Relaxed structures from a DFT study of interstitial H in amorphous In-W oxide (In:W = 5:1)

They can include metastable forms and reference structures, such as a clean host or a free molecule. Learned potentials proposed many of the starting structures, and made any amorphous part.

A periodic cell (HIn50O105W10, charge -1), relaxed in HSE06:
166
Lattice="13.1715 0 0 0 13.1715 0 0 0 13.1715" pbc="T T T"
O 8.21 10.951 0.045
W 6.582 10.003 0.09
In 8.257 2.743 0.231
In 1.901 10.607 0.22
In 1.779 0.712 0.484
O 2.414 3.021 0.625
O 9.786 4.001 0.603
In 11.827 9.564 0.56
O 3.491 12.533 0.671
O 6.515 0.46 0.805
O 12.836 1.632 0.869
O 12.369 4.824 1.013
In 0.54 6.334 0.976
O 3.932 6.864 1.186
In 6.241 7.045 1.158
In 8.526 12.646 1.335
O 5.724 10.857 1.369
O 7.479 8.727 1.513
O 10.283 6.815 1.644
O 4.493 1.876 1.741
O 6.904 3.135 1.724
O 13.068 10.85 1.68
O 13.06 8.128 1.834
O 2.588 10.081 2.06
O 10.355 13.106 2.318
W 6.113 1.389 2.405
In 10.46 4.875 2.371
O 1.828 5.775 2.536
O 10.624 9.78 2.471
In 4.02 11.595 2.503
O 1.587 0.978 2.562
W 12.692 2.065 2.589
In 2.833 2.697 2.739
O 5.677 5.856 2.721
W 3.673 6.078 2.847
O 7.955 1.085 2.852
O 11.168 2.895 2.872
O 7.997 11.474 2.951
In 11.665 11.708 2.958
O 0.735 3.307 3.208
In 11.385 7.829 3.178
In 8.591 9.522 3.198
In 0.923 9.696 3.248
O 5.511 13.049 3.304
O 3.716 4.373 3.621
In 6.783 4.351 3.571
O 8.684 5.12 3.651
O 12.486 0.736 3.758
O 11.682 5.836 3.813
O 5.867 2.468 3.976
O 3.707 7.255 4.049
In 9.527 0.574 4.137
O 9.431 7.742 4.087
In 0.386 5.133 4.209
O 4.828 10.369 4.173
O 0.213 11.479 4.319
O 3.044 12.058 4.357
In 6.625 11.694 4.541
In 1.414 0.106 4.596
O 3.294 1.953 4.643
O 12.562 8.878 4.683
O 1.077 6.981 4.779
O 10.617 11.877 4.882
O 2.231 9.502 5.035
O 7.903 10.086 5.225
W 9.066 6.335 5.274
O 5.647 4.326 5.512
W 4.558 2.903 5.583
W 3.582 10.526 5.559
O 8.003 13.134 5.583
O 10.161 1.763 5.719
O 7.368 6.401 5.651
In 12.096 10.676 5.837
O 0.113 4.263 6.046
O 9.901 4.872 5.955
O 0.728 1.308 6.134
W 0.526 7.819 6.264
In 9.056 11.478 6.343
O 5.397 11.588 6.29
O 5.377 1.667 6.521
In 11.87 0.956 6.666
O 9.643 7.332 6.678
O 4.266 9.229 6.771
O 3.367 3.447 6.887
O 12.415 6.828 6.917
O 2.782 11.605 6.866
O 0.266 9.535 6.995
In 11.579 4.726 7.137
In 8.638 1.389 7.217
In 1.204 3.017 7.341
O 1.897 7.455 7.302
O 10.514 10.257 7.276
O 12.643 12.201 7.296
H 7.55 4.417 7.515
In 6.009 9.875 7.724
In 5.047 13.082 7.655
O 10.07 13.085 7.674
In 6.747 5.892 7.798
O 12.114 2.693 7.948
In 9.09 8.831 7.945
O 4.719 6.167 8.136
O 7.911 10.697 8.094
O 7.146 8.013 8.179
In 1.126 11.071 8.153
O 6.984 0.561 8.328
In 3.551 7.885 8.484
O 1.749 4.584 8.701
In 3.8 4.454 8.838
In 11.112 11.695 8.814
O 3.738 1.047 8.879
O 8.539 2.667 8.859
O 10.694 5.262 8.909
O 5.389 11.515 9.046
O 1.25 1.843 9.252
O 2.372 9.789 9.266
O 5.072 8.947 9.534
O 12.665 10.536 9.634
In 7.358 12.105 9.662
O 1.412 12.465 9.727
O 5.485 3.711 9.781
O 9.909 8.654 9.81
In 6.766 2.092 9.916
In 12.425 2.304 9.982
O 7.651 5.873 9.959
W 2.471 0.663 10.104
In 9.244 4.238 10.053
In 11.026 6.964 10.093
O 2.578 7.16 10.21
O 13.01 7.127 10.263
In 6.674 7.795 10.343
O 9.371 11.852 10.3
O 11.883 0.176 10.351
In 1.186 5.488 10.543
In 4.055 10.547 10.473
In 1.114 8.72 10.619
O 6.757 0.344 11.045
O 3.627 12.585 10.989
O 10.616 2.577 11.104
O 13.008 3.976 11.103
O 2.986 4.139 11.056
O 5.18 6.598 11.202
In 6.353 4.951 11.44
In 12.811 11.628 11.381
In 10.197 0.312 11.535
O 7.713 3.352 11.48
O 10.253 5.638 11.542
In 9.524 10.032 11.521
O 7.641 9.081 11.629
O 2.209 1.564 11.691
O 5.704 10.991 11.925
O 4.732 1.935 11.978
O 2.961 9.434 11.969
In 3.569 7.381 12.214
O 0.271 9.682 12.281
O 10.998 11.372 12.42
In 5.17 13.047 12.444
W 3.633 3.247 12.452
In 11.456 4.058 12.492
O 1.674 6.444 12.498
O 10.517 8.491 12.524
O 1.036 12.321 12.631
O 4.818 4.41 13.031
O 7.453 6.053 13.024
In 9.348 6.827 13.048
O 5.489 8.536 13.03
O 9.095 0.885 13.078

A periodic cell (HIn50O105W10, charge -1), relaxed in r2SCAN:
166
Lattice="13.1715 0 0 0 13.1715 0 0 0 13.1715" pbc="T T T"
W 6.551 9.923 0.106
In 1.851 10.602 0.212
In 8.25 2.809 0.287
In 1.738 0.676 0.457
In 11.818 9.464 0.547
O 2.442 3.224 0.617
O 9.771 4.09 0.641
O 3.459 12.472 0.635
O 6.494 0.402 0.768
O 12.872 1.732 0.78
In 0.641 6.334 1.021
O 12.414 4.856 1.16
In 6.224 6.935 1.175
In 8.562 12.623 1.19
O 3.956 6.774 1.254
O 5.708 10.773 1.406
O 4.495 1.916 1.541
O 7.491 8.632 1.502
O 13.11 10.816 1.646
O 10.248 6.85 1.698
O 6.867 3.193 1.757
O 13.072 8.096 1.877
O 2.602 10.025 2.045
O 10.379 13.074 2.169
W 6.098 1.388 2.345
In 10.441 4.898 2.433
O 1.614 0.991 2.494
W 12.683 2.104 2.525
O 10.629 9.739 2.464
In 3.99 11.573 2.483
O 1.868 5.712 2.612
O 7.94 1.098 2.719
In 2.848 2.724 2.665
O 11.122 2.88 2.812
O 5.716 5.839 2.848
W 3.708 6.044 2.945
O 8.005 11.456 2.85
In 11.688 11.697 2.895
O 0.725 3.301 3.233
In 11.378 7.832 3.237
In 8.607 9.502 3.216
In 0.934 9.686 3.257
O 5.458 13.056 3.251
O 12.496 0.71 3.624
In 6.792 4.29 3.697
O 3.747 4.324 3.75
O 8.694 5.071 3.752
O 5.747 2.432 3.925
O 11.625 5.843 3.916
In 9.58 0.57 3.983
O 3.701 7.258 4.127
In 0.369 5.139 4.238
O 9.407 7.682 4.19
O 4.808 10.343 4.152
O 0.233 11.506 4.297
O 3.024 12.061 4.359
In 6.633 11.677 4.46
In 1.4 0.172 4.568
O 3.142 1.931 4.59
O 1.011 7.051 4.72
O 12.526 8.936 4.701
O 10.603 11.897 4.808
O 2.19 9.526 5.092
O 7.948 10.114 5.22
W 9.17 6.23 5.376
O 7.946 13.161 5.377
O 10.219 1.785 5.492
W 4.448 2.853 5.544
O 5.674 4.202 5.635
W 3.586 10.557 5.553
In 12.088 10.753 5.824
O 7.465 6.064 5.916
O 10.089 4.821 6.013
O 0.656 1.335 6.122
O 0.176 4.324 6.103
W 0.518 7.88 6.25
O 5.426 11.545 6.253
In 9.047 11.656 6.343
O 5.197 1.492 6.361
In 8.125 1.863 6.583
In 11.747 1.034 6.665
O 9.67 7.274 6.771
O 4.243 9.214 6.76
O 3.317 3.392 6.902
O 12.4 6.891 6.926
O 2.873 11.685 6.922
O 0.251 9.583 7.017
O 10.499 10.354 7.244
In 11.715 4.805 7.298
O 1.9 7.447 7.26
O 12.623 12.27 7.292
In 1.18 2.981 7.363
In 4.901 13.011 7.64
O 9.979 0.061 7.682
In 6.004 9.884 7.681
In 6.689 5.906 7.84
In 9.111 8.908 7.874
O 12.135 2.735 8.03
O 4.668 6.133 8.038
O 7.901 10.742 8.031
O 7.159 8.036 8.158
In 1.099 11.143 8.158
O 6.795 0.646 8.319
In 3.534 7.898 8.449
O 1.722 4.612 8.712
H 9.208 1.45 8.77
In 3.772 4.426 8.827
In 11.078 11.813 8.804
O 3.772 1.14 8.931
O 10.696 5.298 9.01
O 5.362 11.485 9.039
O 2.355 9.811 9.224
O 1.298 1.935 9.343
O 5.625 3.771 9.54
O 5.066 8.926 9.513
In 7.374 12.162 9.534
O 8.878 1.938 9.56
O 7.687 5.736 9.729
O 12.628 10.64 9.667
O 1.442 12.545 9.685
O 9.832 8.701 9.78
In 6.583 1.979 9.992
In 12.503 2.351 10.082
W 2.509 0.704 10.15
In 9.35 4.201 10.199
O 2.59 7.182 10.2
In 10.992 7.07 10.263
O 13.006 7.151 10.256
In 6.698 7.826 10.3
O 9.365 11.874 10.299
O 11.773 0.277 10.411
In 4.035 10.532 10.452
In 1.214 5.531 10.563
In 1.098 8.771 10.601
O 3.105 4.138 11.044
O 3.644 12.582 10.992
O 6.81 0.231 11.097
O 5.199 6.566 11.064
In 9.828 0.728 11.151
O 10.707 2.776 11.202
O 13.106 4.021 11.223
In 6.366 4.931 11.36
O 7.707 3.332 11.451
In 9.507 10.023 11.517
In 12.606 11.681 11.475
O 10.221 5.643 11.619
O 7.686 8.922 11.712
O 2.282 1.6 11.783
O 4.835 1.948 11.842
O 2.944 9.434 11.949
O 5.658 10.879 11.941
In 3.622 7.397 12.186
O 0.249 9.662 12.279
O 10.575 8.346 12.388
In 5.163 12.997 12.438
W 3.712 3.241 12.468
O 1.749 6.442 12.522
O 1.019 12.325 12.528
In 11.533 4.144 12.611
O 10.951 11.134 12.594
O 9.086 0.973 13.01
O 4.936 4.411 12.999
O 7.425 5.985 12.98
O 5.446 8.428 13.03
In 9.28 6.863 13.105
O 8.155 10.903 13.164

A periodic cell (HIn50O105W10, charge -1), relaxed in HSE06:
166
Lattice="13.1715 0 0 0 13.1715 0 0 0 13.1715" pbc="T T T"
O 8.134 10.938 0.012
W 6.546 9.967 0.116
In 1.819 10.574 0.22
In 8.279 2.823 0.294
In 1.753 0.666 0.444
In 11.8 9.449 0.547
O 2.477 3.184 0.601
O 9.762 4.165 0.623
O 3.461 12.506 0.662
O 6.498 0.414 0.785
O 12.9 1.73 0.773
In 0.639 6.353 1.005
O 12.399 4.908 1.086
O 3.981 6.795 1.199
In 6.271 6.987 1.151
In 8.545 12.643 1.203
O 5.674 10.789 1.4
O 7.453 8.703 1.525
O 4.532 1.918 1.594
O 13.073 10.786 1.654
O 6.901 3.183 1.756
O 10.174 6.829 1.77
O 13.05 8.091 1.867
O 2.568 10.054 2.05
O 10.365 13.037 2.179
W 6.115 1.375 2.366
O 1.619 1.003 2.488
W 12.725 2.096 2.509
In 10.443 4.885 2.465
O 10.614 9.713 2.488
In 3.974 11.58 2.5
O 1.883 5.762 2.579
O 7.955 1.103 2.732
In 2.872 2.712 2.659
O 11.177 2.892 2.757
O 5.738 5.853 2.775
W 3.728 6.061 2.882
O 7.992 11.476 2.866
In 11.663 11.664 2.897
O 0.751 3.313 3.199
In 11.373 7.812 3.237
In 8.6 9.532 3.225
In 0.913 9.687 3.257
O 5.47 13.063 3.264
O 12.511 0.705 3.59
In 6.782 4.307 3.651
O 3.769 4.351 3.652
O 8.678 5.084 3.793
O 11.715 5.829 3.843
O 5.799 2.434 3.94
In 9.56 0.504 3.991
O 3.75 7.25 4.074
In 0.422 5.133 4.23
O 9.409 7.681 4.231
O 4.798 10.384 4.171
O 0.197 11.485 4.293
O 3.003 12.065 4.363
In 6.618 11.677 4.483
In 1.372 0.138 4.557
O 3.196 1.961 4.582
O 12.538 8.903 4.703
O 1.053 7.023 4.766
O 10.585 11.844 4.805
O 2.203 9.515 5.065
O 7.933 10.125 5.215
O 10.277 1.744 5.434
W 9.123 6.267 5.409
O 7.951 13.146 5.395
W 4.49 2.847 5.545
O 5.655 4.224 5.588
W 3.559 10.55 5.57
In 12.066 10.732 5.83
O 10.116 4.897 5.979
O 7.431 6.072 5.958
O 0.666 1.325 6.097
O 0.196 4.309 6.088
W 0.504 7.866 6.254
O 5.389 11.567 6.284
O 5.243 1.521 6.39
In 9.032 11.65 6.359
In 8.22 1.932 6.536
In 11.767 1.018 6.651
O 9.591 7.3 6.813
O 4.249 9.216 6.762
O 3.342 3.383 6.889
O 12.395 6.875 6.919
O 2.791 11.611 6.902
O 0.227 9.571 7.004
In 1.204 2.968 7.341
In 11.728 4.774 7.261
O 1.871 7.477 7.291
O 10.473 10.361 7.261
O 12.615 12.256 7.274
O 9.998 0.071 7.668
In 5.971 9.913 7.716
In 4.984 13.044 7.672
In 6.701 5.994 7.883
In 9.096 8.936 7.938
O 12.148 2.719 8.005
O 7.877 10.751 8.048
O 4.68 6.134 8.064
In 1.052 11.108 8.183
O 7.143 8.079 8.251
O 6.814 0.637 8.393
In 3.52 7.89 8.452
O 1.752 4.589 8.696
H 9.169 1.444 8.791
In 3.792 4.409 8.806
In 11.063 11.843 8.8
O 3.747 1.09 8.912
O 10.704 5.255 8.968
O 5.359 11.49 9.071
O 1.292 1.907 9.309
O 2.311 9.808 9.272
O 5.006 8.945 9.521
O 8.885 1.931 9.591
O 5.588 3.729 9.611
In 7.365 12.15 9.593
O 7.704 5.672 9.704
O 12.575 10.682 9.663
O 1.428 12.532 9.688
O 9.88 8.674 9.802
In 6.606 1.975 10.032
W 2.492 0.684 10.133
In 12.509 2.342 10.054
In 9.356 4.18 10.178
In 11.016 7.019 10.182
O 13.019 7.129 10.247
O 2.604 7.16 10.202
O 9.363 11.885 10.312
O 11.775 0.29 10.433
In 6.625 7.895 10.365
In 1.227 5.509 10.54
In 4.001 10.545 10.474
In 1.129 8.712 10.654
O 3.077 4.13 11.029
O 3.618 12.586 11.003
O 6.792 0.233 11.135
O 5.208 6.567 11.068
In 9.845 0.73 11.17
O 10.72 2.778 11.193
O 13.108 4.01 11.177
In 6.386 4.938 11.343
O 7.724 3.345 11.47
In 9.524 10 11.524
In 12.605 11.675 11.474
O 10.274 5.622 11.562
O 7.638 9.083 11.635
O 2.25 1.585 11.751
O 4.795 1.923 11.857
O 2.939 9.415 11.975
O 5.61 10.911 11.973
In 3.63 7.387 12.195
O 0.238 9.644 12.273
W 3.704 3.239 12.433
O 1.734 6.47 12.503
O 10.525 8.33 12.456
In 5.146 12.999 12.464
In 11.557 4.131 12.581
O 10.959 11.104 12.578
O 0.994 12.298 12.572
O 4.933 4.393 12.949
O 7.443 6.064 12.919
O 9.1 0.989 13.02
O 5.492 8.448 12.989
In 9.375 6.718 13.116

A periodic cell (HIn50O105W10, charge -1), relaxed in r2SCAN:
166
Lattice="13.1715 0 0 0 13.1715 0 0 0 13.1715" pbc="T T T"
O 8.161 10.815 0.046
In 8.272 2.691 0.114
W 6.52 9.867 0.137
In 1.857 10.619 0.199
In 1.583 0.662 0.473
In 11.854 9.478 0.522
O 2.407 3.208 0.615
O 6.484 0.383 0.67
O 9.819 3.874 0.656
O 3.314 12.408 0.692
O 12.688 1.644 0.863
O 12.389 4.792 0.995
In 0.661 6.237 1.095
In 8.357 12.594 1.246
H 10.567 0.506 1.442
O 4.134 6.667 1.412
In 6.303 6.812 1.392
O 4.401 1.835 1.478
O 6.813 3.031 1.502
O 5.706 10.699 1.464
O 10.219 6.859 1.648
O 7.518 8.543 1.58
O 13.094 10.863 1.656
O 13.128 8.101 1.796
O 2.604 10.012 2.041
O 10.334 13.146 2.227
W 6.065 1.526 2.318
In 10.509 4.904 2.331
O 10.639 9.735 2.42
O 1.532 1.011 2.482
In 3.999 11.548 2.517
W 12.646 2.126 2.592
In 2.812 2.724 2.648
O 2.007 5.656 2.637
O 7.885 1.054 2.723
O 8.006 11.404 2.864
In 11.654 11.682 2.936
O 11.056 2.857 2.99
O 5.812 5.542 3.054
W 3.868 5.923 3.1
O 5.461 13.035 3.149
O 0.708 3.333 3.206
In 11.45 7.829 3.157
In 8.632 9.466 3.211
In 0.949 9.72 3.247
O 11.882 5.842 3.642
O 12.494 0.753 3.711
O 8.791 5.216 3.706
O 5.668 2.495 3.856
O 3.67 4.226 3.957
In 9.4 1.154 4.211
O 4.797 10.284 4.178
In 7.056 4.177 4.316
In 0.534 5.171 4.277
O 3.862 7.153 4.267
O 9.598 7.716 4.285
O 0.26 11.546 4.3
In 6.613 11.726 4.423
O 3.05 12.032 4.392
In 1.461 0.176 4.563
O 3.033 1.869 4.552
O 12.584 8.961 4.638
O 1.139 7.108 4.693
O 10.598 11.782 4.75
O 2.19 9.51 5.129
O 7.872 10.047 5.144
O 8.331 2.719 5.228
W 9.293 6.214 5.357
O 7.963 13.145 5.418
W 4.327 2.777 5.566
W 3.607 10.531 5.572
O 10.428 4.93 5.83
In 12.094 10.762 5.812
O 5.6 4.047 5.904
O 7.569 5.776 5.917
O 0.72 1.323 6.121
O 0.303 4.371 6.128
O 5.02 1.304 6.208
W 0.598 7.948 6.196
In 9.033 11.526 6.186
In 11.774 1.112 6.295
O 5.427 11.516 6.252
O 12.429 6.976 6.808
O 4.227 9.212 6.809
O 9.554 7.186 6.858
In 8.175 1.603 6.989
O 3.259 3.273 6.968
O 0.274 9.642 6.982
O 2.883 11.688 6.969
O 10.49 10.329 7.216
In 11.871 4.914 7.345
O 1.903 7.488 7.293
O 12.487 12.366 7.261
In 1.15 2.935 7.415
In 4.768 12.945 7.645
In 6 9.887 7.704
In 6.679 5.884 7.814
O 9.407 13.111 7.83
O 12.132 2.767 7.924
In 9.108 8.883 7.905
O 7.902 10.672 7.929
O 4.649 6.148 8.006
O 7.12 8.021 8.109
O 6.614 0.788 8.201
In 1.065 11.146 8.179
O 8.252 3.076 8.537
In 3.546 7.903 8.498
In 11.002 11.863 8.731
In 3.711 4.488 8.845
O 1.662 4.591 8.759
O 3.677 1.103 8.935
O 10.79 5.41 8.994
O 5.498 11.562 9.082
In 7.624 12.324 9.206
O 2.372 9.811 9.256
O 1.202 1.883 9.419
O 5.094 8.957 9.538
O 5.491 3.862 9.646
O 12.577 10.662 9.576
O 7.61 5.835 9.74
O 1.432 12.492 9.727
In 6.719 2.216 9.815
O 9.756 8.636 9.817
In 9.247 4.311 9.945
In 12.316 2.298 9.966
W 2.449 0.692 10.177
O 2.613 7.112 10.231
In 11.014 7.094 10.344
In 6.737 7.818 10.275
O 9.429 11.689 10.257
O 11.665 0.243 10.354
O 13.035 7.117 10.368
In 4.093 10.556 10.466
In 1.182 8.711 10.646
O 7.644 0.581 10.743
In 1.191 5.456 10.657
O 10.435 2.697 10.938
O 3.652 12.565 11.02
O 12.955 3.943 11.14
O 3.033 4.048 11.079
O 5.208 6.611 11.096
In 9.72 0.566 11.18
O 7.706 3.402 11.404
In 6.346 4.97 11.439
In 12.576 11.639 11.399
In 9.49 9.994 11.542
O 10.076 5.649 11.587
O 2.287 1.543 11.844
O 4.848 1.863 11.832
O 7.716 8.781 11.819
O 2.989 9.411 11.975
O 5.676 10.921 12.012
O 0.271 9.685 12.24
In 3.658 7.362 12.258
O 10.621 8.338 12.366
W 3.703 3.156 12.478
In 11.37 4.131 12.463
O 0.953 12.326 12.492
O 1.809 6.379 12.597
O 10.961 11.133 12.594
In 4.955 12.988 12.619
O 4.9 4.356 12.995
O 7.414 5.919 13.101
In 9.181 6.983 13.075
O 5.462 8.373 13.135
O 9.286 0.87 13.164

A periodic cell (HIn50O105W10, charge -1), relaxed in HSE06:
166
Lattice="13.1715 0 0 0 13.1715 0 0 0 13.1715" pbc="T T T"
In 8.304 2.72 0.11
W 6.515 9.899 0.14
O 8.139 10.839 0.07
In 1.829 10.605 0.217
In 1.58 0.657 0.462
In 11.842 9.441 0.512
O 2.428 3.149 0.606
O 9.808 3.968 0.626
O 6.466 0.367 0.707
O 3.29 12.429 0.721
O 12.691 1.647 0.859
O 12.392 4.814 0.95
In 0.676 6.231 1.093
H 10.681 0.377 1.328
In 8.37 12.621 1.261
O 4.152 6.668 1.397
In 6.319 6.859 1.378
O 5.669 10.714 1.449
O 6.828 2.984 1.478
O 4.416 1.813 1.577
O 7.478 8.595 1.6
O 10.2 6.826 1.706
O 13.07 10.81 1.667
O 13.112 8.073 1.774
O 2.587 10.042 2.053
O 10.384 13.053 2.104
W 6.083 1.513 2.329
In 10.544 4.888 2.356
O 10.635 9.691 2.424
O 1.51 1.017 2.475
In 3.999 11.562 2.535
W 12.656 2.11 2.583
In 2.804 2.712 2.648
O 2.029 5.658 2.627
O 7.931 1.064 2.746
O 8.001 11.418 2.86
In 11.634 11.633 2.934
O 11.077 2.861 2.961
O 5.831 5.551 3.019
W 3.898 5.912 3.074
O 0.703 3.328 3.192
In 11.471 7.815 3.16
In 8.631 9.492 3.194
O 5.49 13.031 3.174
In 0.951 9.741 3.257
O 11.949 5.835 3.602
O 12.478 0.75 3.692
O 8.792 5.208 3.746
O 5.718 2.489 3.871
O 3.691 4.214 3.91
O 3.895 7.123 4.244
O 4.789 10.306 4.199
In 9.367 1.197 4.271
In 7.054 4.189 4.349
In 0.571 5.162 4.276
O 9.616 7.708 4.291
O 0.244 11.547 4.294
In 6.623 11.724 4.431
O 3.039 12.035 4.401
O 3.048 1.866 4.541
In 1.453 0.165 4.553
O 12.617 8.945 4.636
O 1.174 7.08 4.741
O 10.598 11.713 4.741
O 2.206 9.513 5.133
O 7.883 10.057 5.121
O 8.317 2.736 5.295
W 9.273 6.25 5.363
O 7.969 13.137 5.442
W 4.334 2.77 5.546
W 3.605 10.534 5.588
O 10.451 5.016 5.818
In 12.096 10.762 5.82
O 5.566 4.061 5.879
O 7.543 5.796 5.918
O 0.707 1.335 6.084
O 0.303 4.373 6.125
O 5.017 1.323 6.226
W 0.605 7.952 6.2
In 9.039 11.516 6.178
In 11.779 1.101 6.278
O 5.418 11.525 6.263
O 12.449 6.988 6.82
O 4.235 9.223 6.816
O 3.255 3.274 6.934
O 9.472 7.225 6.86
In 8.182 1.589 7.022
O 0.275 9.655 6.969
O 2.874 11.668 6.973
O 10.482 10.341 7.227
O 12.465 12.378 7.248
In 11.876 4.913 7.33
O 1.896 7.53 7.314
In 1.153 2.934 7.397
In 5.98 9.919 7.738
In 4.789 12.952 7.653
In 6.696 6.009 7.797
O 9.411 13.116 7.834
O 12.133 2.764 7.905
In 9.107 8.917 7.945
O 7.892 10.69 7.916
O 4.668 6.155 8.038
O 6.621 0.791 8.213
O 7.112 8.082 8.161
In 1.058 11.124 8.201
In 3.538 7.904 8.512
O 8.282 3.052 8.564
O 1.699 4.581 8.746
In 10.994 11.88 8.731
In 3.738 4.466 8.809
O 3.666 1.071 8.932
O 10.779 5.416 8.959
O 5.501 11.572 9.098
In 7.635 12.324 9.21
O 2.35 9.815 9.297
O 1.2 1.863 9.377
O 5.054 8.969 9.547
O 12.558 10.698 9.568
O 5.442 3.8 9.724
O 7.579 5.843 9.724
O 1.415 12.493 9.727
In 6.75 2.227 9.813
O 9.803 8.636 9.824
In 12.325 2.291 9.942
In 9.254 4.316 9.931
W 2.435 0.68 10.163
O 2.614 7.112 10.238
In 11.034 7.084 10.312
In 6.684 7.833 10.308
O 9.43 11.689 10.259
O 11.659 0.253 10.369
O 13.044 7.107 10.38
In 4.08 10.565 10.493
In 1.207 5.449 10.636
O 7.668 0.598 10.717
In 1.202 8.684 10.682
O 10.455 2.708 10.929
O 3.619 12.566 11.03
O 12.964 3.938 11.1
O 3 4.032 11.067
O 5.197 6.61 11.124
In 9.72 0.583 11.166
O 7.719 3.43 11.409
In 6.335 4.969 11.425
In 12.564 11.624 11.401
O 10.128 5.622 11.542
In 9.473 9.979 11.544
O 7.622 8.947 11.727
O 2.234 1.533 11.812
O 4.791 1.822 11.879
O 2.979 9.405 12.003
O 5.634 10.966 12.04
O 0.264 9.669 12.238
In 3.657 7.367 12.28
W 3.68 3.149 12.446
In 11.402 4.106 12.442
O 10.563 8.302 12.395
O 0.909 12.301 12.539
O 1.817 6.375 12.595
O 10.962 11.074 12.573
In 4.929 12.965 12.657
O 4.882 4.328 12.961
O 9.261 0.893 13.134
O 7.411 5.984 13.063
In 9.279 6.816 13.095
O 5.477 8.396 13.125

A periodic cell (In50O105W10), relaxed in r2SCAN:
165
Lattice="13.1715 0 0 0 13.1715 0 0 0 13.1715" pbc="T T T"
W 6.512 9.861 0.096
In 8.288 2.556 0.2
In 1.862 10.708 0.166
In 11.864 9.5 0.44
O 6.291 0.359 0.648
In 1.373 0.788 0.592
O 2.195 2.954 0.606
O 9.812 3.791 0.664
O 3.196 12.507 0.765
O 12.596 1.78 1.043
O 12.273 5.063 1.04
In 8.159 12.598 1.105
In 0.772 6.231 1.169
O 6.575 2.983 1.261
O 4.212 6.699 1.413
O 5.714 10.753 1.404
In 6.354 6.835 1.452
O 10.074 6.941 1.621
O 7.479 8.626 1.563
O 13.041 10.868 1.612
O 4.175 1.91 1.797
O 13.113 8.082 1.796
O 2.593 10.05 1.994
In 10.393 4.98 2.247
W 5.888 1.597 2.256
O 10.602 9.81 2.321
O 7.923 1.201 2.4
O 2.222 5.296 2.44
In 3.967 11.593 2.524
O 10.861 0.492 2.663
O 1.16 1.008 2.688
W 12.294 1.905 2.838
In 2.423 2.977 2.77
O 8.209 11.6 2.887
In 11.6 11.705 2.886
O 11.038 3.11 3.148
O 5.877 5.561 3.101
W 3.96 5.862 3.095
In 11.372 7.914 3.068
O 5.503 13.046 3.137
In 8.621 9.52 3.155
In 0.929 9.772 3.182
O 0.4 3.38 3.251
O 8.803 5.176 3.689
O 5.861 2.496 3.88
In 9.175 0.838 3.967
O 11.359 5.993 3.966
O 3.829 4.231 4.082
O 4.787 10.301 4.12
O 3.756 7.131 4.199
O 9.532 7.809 4.228
O 0.211 11.599 4.238
In 7.222 4.091 4.445
In 13.135 5.004 4.413
In 6.562 11.708 4.398
O 3.018 12.028 4.418
O 0.945 6.836 4.523
O 12.483 1.147 4.572
O 2.981 1.98 4.556
O 12.611 8.916 4.561
In 1.459 0.232 4.702
O 10.595 11.74 4.73
O 2.194 9.421 5.018
O 7.801 10.063 5.052
O 8.618 2.514 5.162
W 9.539 6.187 5.255
O 7.945 13.072 5.441
W 3.576 10.468 5.534
W 4.363 2.824 5.559
In 12.136 10.678 5.746
O 7.777 5.741 5.869
O 5.77 3.957 6.003
O 10.444 4.787 5.957
O 4.949 1.265 6.149
W 0.64 7.809 6.058
In 9.047 11.445 6.113
O 0.245 4.238 6.248
O 5.41 11.469 6.233
O 1.074 1.11 6.576
In 12.11 0.953 6.685
O 9.743 7.193 6.747
O 4.254 9.139 6.729
O 12.528 6.855 6.791
O 0.305 9.482 6.902
In 8.356 1.556 6.987
O 3.383 3.34 7.001
O 2.033 7.366 7.05
O 2.869 11.54 6.954
O 10.494 10.299 7.163
O 10.114 0.244 7.317
O 12.638 12.144 7.251
In 1.289 2.938 7.515
In 11.858 4.821 7.476
In 6.027 9.832 7.625
In 4.783 12.932 7.586
In 6.786 5.877 7.687
In 9.148 8.826 7.854
O 7.923 10.722 7.886
O 12.138 2.664 8.003
O 4.764 6.119 8.035
O 7.189 8.008 8.044
O 6.76 0.668 8.156
In 1.077 10.97 8.177
In 3.541 7.834 8.431
O 8.332 2.995 8.556
In 11.041 11.788 8.673
O 1.726 4.591 8.77
In 3.79 4.521 8.93
O 3.666 0.975 8.958
O 5.423 11.493 9.04
O 10.785 5.371 9.079
O 2.383 9.675 9.243
In 7.409 12.169 9.375
O 1.185 1.841 9.47
O 5.132 8.876 9.473
O 12.539 10.56 9.554
O 7.579 5.75 9.687
O 1.341 12.399 9.722
In 6.788 2.171 9.782
O 5.436 3.704 9.833
O 9.802 8.611 9.763
In 9.231 4.28 10.028
In 12.32 2.256 10.052
O 9.39 11.706 10.098
W 2.39 0.59 10.168
O 2.665 7.019 10.196
In 6.72 7.69 10.245
O 11.652 0.188 10.28
In 11.044 7.074 10.381
O 13.064 7.066 10.372
In 4.092 10.434 10.443
In 1.199 5.412 10.674
In 1.252 8.602 10.723
O 7.607 0.52 10.776
O 10.442 2.643 10.99
O 3.558 12.411 11.026
O 2.91 3.963 11.072
O 5.215 6.504 11.133
In 9.731 0.507 11.162
O 12.961 3.91 11.212
In 12.629 11.629 11.326
In 9.508 9.97 11.443
O 7.723 3.337 11.455
In 6.296 4.841 11.567
O 10.07 5.629 11.623
O 2.242 1.419 11.817
O 7.754 8.703 11.771
O 5.694 10.903 11.934
O 4.733 1.827 11.978
O 3.005 9.357 11.992
O 0.315 9.717 12.208
In 3.705 7.291 12.324
O 10.652 8.329 12.309
W 3.538 3.087 12.496
In 11.39 4.119 12.539
O 10.952 11.121 12.457
O 1.809 6.405 12.596
O 0.846 12.408 12.573
In 4.804 12.913 12.601
O 4.664 4.34 13.047
In 9.129 7.029 12.986
O 9.268 0.738 13.128
O 7.393 5.899 13.14
O 5.481 8.379 13.079
O 8.161 10.797 13.128
